Rb2Ca2Cl5Br (Cmmm)
functional: GGA-PBEsol
lowest optical phonon at the zone centre (negative if imaginary): -42.26 cm⁻¹
mean electronic relative permittivity: 2.754
long-wavelength refractive index (mean over directions): 1.659

HgCd$_{5}$Se$_{2}$Te$_{4}$ (P3m1, no. 156)
functional: PET-OMat-S (machine-learned potential)
lowest optical phonon at the zone centre (negative if imaginary): 17.52 cm⁻¹

BiSbTe$_{3}$, freestanding sheet
functional: PET-MAD-S 1.6+D3(BJ) (machine-learned potential)
lowest optical phonon at the zone centre (negative if imaginary): 41.62 cm⁻¹

TaNbSe$_{8}$ (P422, no. 89)
functional: GGA-PBEsol
lowest optical phonon at the zone centre (negative if imaginary): 91.83 cm⁻¹

TiS2, sheet
functional: GFN1-xTB (tight binding)
lowest optical phonon at the zone centre (negative if imaginary): 196.7 cm⁻¹

Sr$_{2}$HfSnO$_{6}$ (C2/m, no. 12), at a pressure of 4 GPa
functional: GGA-PBEsol
lowest optical phonon at the zone centre (negative if imaginary): 77.24 cm⁻¹
mean electronic relative permittivity: 4.245
long-wavelength refractive index (mean over directions): 2.060

VMoP$_{2}$ (P3m1, no. 156)
functional: PET-OMat-S (machine-learned potential)
lowest optical phonon at the zone centre (negative if imaginary): 130.2 cm⁻¹

Mg$_{2}$AsI (R3m, no. 160), biaxially strained by -1.5% in the (0001) plane
functional: PET-OMAD-S (machine-learned potential)
lowest optical phonon at the zone centre (negative if imaginary): 38.42 cm⁻¹

ScAlN2 (R-3m)
functional: GGA-PBE
lowest optical phonon at the zone centre (negative if imaginary): 159.4 cm⁻¹
mean electronic relative permittivity: 8.529
long-wavelength refractive index (mean over directions): 2.921

InAlAsSb (Pmm2), +1.2% uniaxial strain along [001]
functional: MACE-MPA-0+D3(BJ) (machine-learned potential)
lowest optical phonon at the zone centre (negative if imaginary): 53.56 cm⁻¹

GaAlPSb (R3m, no. 160), +3% (10-10) biaxial strain, out-of-plane dimension fixed
functional: GGA-PBEsol
lowest optical phonon at the zone centre (negative if imaginary): 72.22 cm⁻¹

TaSbO$_{5}$ (I4mm, no. 107)
functional: GGA-PBE
lowest optical phonon at the zone centre (negative if imaginary): -153.4 cm⁻¹

rock-salt TiN (Fm-3m), +1% biaxial strain in the (001) plane
functional: GGA-PBEsol
lowest optical phonon at the zone centre (negative if imaginary): 503.5 cm⁻¹

ZnSnSi2O7 (C2)
functional: MACE-MPA-0 (machine-learned potential)
lowest optical phonon at the zone centre (negative if imaginary): 20.82 cm⁻¹

InLiO (P4/mmm, no. 123), +4.5% (110) biaxial strain, out-of-plane dimension fixed
functional: GGA-PBEsol
lowest optical phonon at the zone centre (negative if imaginary): 81.95 cm⁻¹

HfZrN$_{2}$ (P-6m2, no. 187), -3.6% (0001) biaxial strain, out-of-plane dimension fixed
functional: GGA-PBEsol
lowest optical phonon at the zone centre (negative if imaginary): 181.3 cm⁻¹

SnS$_{2}$ (stannic sulfide), freestanding sheet, in-plane ε$_{xx}$ = ε$_{yy}$ = +1.5%
functional: PBEsol+D3(BJ)
lowest optical phonon at the zone centre (negative if imaginary): 197.6 cm⁻¹

Sc$_{3}$AlN$_{4}$ (Cmmm, no. 65), uniaxial [001] strain of +1%
functional: r²SCAN
lowest optical phonon at the zone centre (negative if imaginary): 177.5 cm⁻¹

VFeSb (F-43m), on the lattice of NbFeSb
functional: GGA-PBEsol
lowest optical phonon at the zone centre (negative if imaginary): 184.6 cm⁻¹

Hf$_{2}$Au (I4/mmm, no. 139)
functional: GGA-PBEsol
lowest optical phonon at the zone centre (negative if imaginary): 83.88 cm⁻¹

TiSi$_{5}$C$_{6}$ (P3m1, no. 156)
functional: GGA-PBE
lowest optical phonon at the zone centre (negative if imaginary): 89.90 cm⁻¹

GeSi$_{2}$ (P3m1, no. 156), uniaxial [0001] strain of -1%
functional: GFN1-xTB (tight binding)
lowest optical phonon at the zone centre (negative if imaginary): 61.82 cm⁻¹

VAl (P-6m2, no. 187), +4.5% (0001) biaxial strain, out-of-plane dimension fixed
functional: GGA-PBEsol
lowest optical phonon at the zone centre (negative if imaginary): 191.7 cm⁻¹

Co$_{2}$Pt$_{2}$GaGe (P-6m2, no. 187)
functional: MACE-MPA-0 (machine-learned potential)
lowest optical phonon at the zone centre (negative if imaginary): 29.16 cm⁻¹